Calculated properties

Compound & System & Method & Mean net Bader charge of Zn [e] & Mean net Bader charge of Al [e] & Mean net Bader charge of O [e] \\
\hline
vacancy-compensated Al-doped ZnO in the layered hexagonal phase, kept flat, with 4.17% Al and 2.08% vacancies per cation site & no applied stress, one SQS realization with cell contents Zn$_{45}$Al$_2$O$_{48}$ & r²SCAN+rVV10 & 1.31 & 2.58 & -1.34 \\